Computed values

According to r²SCAN+rVV10, Nb$_4$Cu$_4$LiCs$_{10}$AsTe$_{20}$ (space group #5) has a formation energy of -0.80 eV per atom. According to r²SCAN+U, Fe$_8$Sr$_{11}$BaO$_{24}$ (space group #12) has a formation energy of -2.53 eV per atom. According to r²SCAN+rVV10, garnet-type Zn$_3$Ca$_3$Te$_2$O$_{12}$ has a formation energy of -2.16 eV per atom. At the DFT (r2SCAN) level, thorium monotelluride (space group #225) shows a formation energy of -1.17 eV per atom.